Simulation summary

wurtzite GaN in P6₃mc, hexagonal, Zn–Mn complex (Zn_Ga–Mn_Ga), charge +1, spin 1, about Cs symmetry, nucleus: Ga with 4 N at 1.92 to 2.02 Å, 3.19 Å from the atom with the most spin, mean of 2 alike; DFT-HSE06; ⁶⁹Ga quadrupole coupling constant: 26.8 MHz; EFG asymmetry parameter η: 0.18; spin density integrated over the atom's Voronoi cell: 0.009 electrons; local s-channel spin population (PAW-sphere projection): 0.003 electrons; p-orbital spin population in the atom's PAW sphere: 0.006 electrons